Calculations on CdZnSe2 (P3m1) with PBEsol+D3 yield a reciprocal of the direction-averaged inverse hole effective mass of 0.210 m_0, a Voigt–Reuss–Hill shear modulus of 16.68 GPa, a Hill-averaged Young's modulus of 46.02 GPa, a C11 of 83.24 GPa and a C12 of 51.98 GPa.

Calculations on CdZnSSe (R3m) with WC yield a reciprocal of the direction-averaged inverse hole effective mass of 0.234 m_0.

With r2SCAN+rVV10, we obtain for BaCaTi₂O₆ (No. 38) an average volume per atom of 12.2 Å^3/atom.

Calculations on Si₂O₃H₂ (No. 148) (uniaxial [0001] strain of +2.4%, laterally clamped) with HSE06@PBE yield a calculated direct band gap of 8.304 eV.

Calculations on ZrNb₃Si₄ (No. 25) with GGA-PBEsol yield a heat of formation of -0.45 eV/atom.

Calculations on MnRuAs (No. 189) (under biaxial strain of -1.5% in the (0001) plane) with SevenNet-l3i5 (machine-learned potential) yield an E_strained − E_unstrained of 4.295 meV atom⁻¹ and a mean in-plane stress σ∥ (positive = tensile) of -3.239 GPa.

Calculations on GaAl₂PAs₂ (No. 156) with GGA-PBEsol yield a heat of formation of -0.43 eV/atom.

Calculations on Mn₃Fe₅ (No. 35) (pressure: 3 GPa) with GGA-PBEsol yield a density of states within about 0.2 eV of the Fermi energy of 1.291 states/eV per atom, a near-EF spin polarization of 43.08 % and a maximum local spin moment of 2.139 μB.

With HSE, we obtain for InAuSb₂ (No. 115) (lattice fixed to that of InGaSb₂) a calculated energy gap of 0.00 eV.

Calculations on Lu₂InN₃ (No. 71) with AM05 (remark: doubtful: it includes the strain energy of another functional's geometry) yield a heat of formation of -1.20 eV/atom.

With PBE+D3(BJ), we obtain for MgSiO₂I₂ (No. 25) a heat of formation of -1.61 eV/atom.

With GGA-PBE, we obtain for NaSbSTe (Pmm2) (at 4 GPa) an a of 4.189 Å, a lattice constant b of 5.620 Å, a c lattice constant of 12.54 Å, a calculated density of 5.139 g/cm^3, an average nearest-neighbor distance ⟨dNN⟩ of 2.773 Å and a d_min(Na–first shell) of 2.706 Å.